Calculated properties

Ba4In2O (I41/amd), (001) surface, 7.6 Å film by SevenNet-0 (machine-learned potential) => surface energy 0.20 J/m²
AuAlS2 (P2/c), (110) surface plane, thickness t = 15.7 Å by PET-OMAD-S (machine-learned potential) => surface energy 0.61 J/m²
BaVF6 (R-3m), (11-20) surface plane, thickness t = 11.1 Å by r2SCAN meta-GGA => surface energy 0.24 J/m²
TaW (Fd-3m), (110) surface plane, thickness t = 9.1 Å by DFT (PBEsol) => surface energy 3.07 J/m²
Sc6PtTe2 (P-62m), (10-10) surface plane, thickness t = 6.7 Å by PET-MAD-S 1.6 (machine-learned potential) => surface energy 0.92 J/m²
Fr4HfTe4 (I-42m), (110) surface, 5.5 Å film by MS0 (remark: doubtful: it includes the strain energy of another functional's geometry) => surface energy 0.18 J/m²
NbW2Si6 (I4/mmm), (110) surface, 6.8 Å film by r2SCAN meta-GGA => surface energy 2.31 J/m²
YTi2Rh3 (P4/mmm), (101) surface plane, thickness t = 8.8 Å by MS-PBEl (remark: doubtful: it includes the strain energy of another functional's geometry) => surface energy 2.09 J/m²
ScHf2Zr3N6 (C2/m), (010) surface, 4.8 Å film by r2SCAN meta-GGA => surface energy 3.23 J/m²
rutile ruthenia, (100) surface plane, thickness t = 11.2 Å by PET-OMAD-S (machine-learned potential) => surface energy 1.71 J/m²
Ag8Sn3 (C2/m), (100) surface plane, thickness t = 9.1 Å by r²SCAN+SOC => surface energy 0.82 J/m²
Ir2Si (Pnma), (100) surface plane, thickness t = 13.1 Å by DFT (PBEsol) => surface energy 2.71 J/m²
Ba3MgGe2 (Ibam), (100) surface, 11.5 Å film by r2SCAN meta-GGA => surface energy 0.67 J/m²
Ca4Se3 (R-3m), (10-11) surface plane, thickness t = 7.1 Å by DFT (PBEsol) => surface energy 0.94 J/m²
YMnAu4 (P4/mmm), (110) surface plane, thickness t = 10.0 Å by DFT (PBEsol) => surface energy 1.02 J/m²
Fr2TaCl6 (Fm-3m), (111) surface, 12.0 Å film by r²SCAN+SOC => surface energy 0.09 J/m²
La2Pt2In (P4/mbm), (100) surface plane, thickness t = 7.8 Å by DFT (PBEsol) => surface energy 1.33 J/m²
Li4SeO5 (C2/c), (001) surface, 11.6 Å film by DFT (PBEsol) => surface energy 0.63 J/m²
CaPt2GeSi (P4/nmm), (100) surface plane, thickness t = 6.4 Å by PET-OMAD-S (machine-learned potential) => surface energy 0.98 J/m²
Ti5Au2Al (I4/mmm), (100) surface, 10.0 Å film by r2SCAN meta-GGA => surface energy 1.85 J/m²
Zr4PtCu (P4/mmm), (110) surface plane, thickness t = 7.0 Å by optB88-vdW (remark: doubtful: it includes the strain energy of another functional's geometry) => surface energy 1.90 J/m²
YMoN3 (Ama2), (100) surface plane, thickness t = 5.6 Å by r²SCAN+SOC (remark: doubtful: it includes the strain energy of another functional's geometry) => surface energy 1.45 J/m²
MoNi2Al (P4/mmm), (110) surface plane, thickness t = 3.8 Å by MS-B86bl (remark: doubtful: it includes the strain energy of another functional's geometry) => surface energy 2.12 J/m²
Y6GaAs2 (P-62m), (10-10) surface plane, thickness t = 20.3 Å by r2SCAN meta-GGA => surface energy 0.69 J/m²